Simulation summary

3C-SiC, -1% [110] uniaxial strain
functional: DFT-PBEsol
computed smallest direct gap: 4.365 eV
expt.: unstrained SiC (cubic, F-43m): smallest direct gap = 6.0 eV (300 K)

ordered Mg<sub>0.5</sub>Hg<sub>0.5</sub>S [No. 115], biaxial ε<sub>∥</sub> = -1%, (001) plane
functional: GW (G0W0@PBE)
computed smallest direct gap: 1.980 eV

NaCl-type LiI, -2% [001] uniaxial strain
functional: GW (G0W0@PBE)
computed smallest direct gap: 6.273 eV
expt.: unstrained LiI (Fm-3m): band gap = 5.9 eV

wurtzite ZnS, biaxial ε<sub>∥</sub> = +2.25%, (0001) plane
functional: DFT (LDA)
computed smallest direct gap: 2.068 eV
expt.: unstrained ZnS (2H, P63mc): band gap = 3.91 eV (2 K, gap at Gamma)